Calculations on N occupying the oxygen site in a-InGaZnO4 (original O-site coordination: 1 Zn + 3 In at 1.97, 2.06, 2.20 and 2.21 Å, respectively) with r2SCAN (remark: a learned potential made the glass; not checked against measurements, and a related check on crystals missed; the RPA puts such levels lower in energy; one site in one model) yield a (+1/-1) defect level below the bottom of the conduction band of 1.18 eV.